Within DFT (PBEsol), Fe₂Pt₃Ni₃ (Pmm2, No. 25) (+0.8% biaxial strain in the (001) plane) is found to have a lattice parameter a of 3.670 Å, a length of lattice vector b of 5.331 Å, a c lattice constant of 5.205 Å, a ρ of 14.24 g/cm³, a ⟨dNN⟩ of 2.494 Å and a smallest first-neighbour distance of platinum of 2.457 Å.
TiNbRu2 (P4/mmm) was studied in r2SCAN meta-GGA (remark: doubtful: it includes the strain energy of another functional's geometry), where its enthalpy of formation equals -0.54 eV/atom.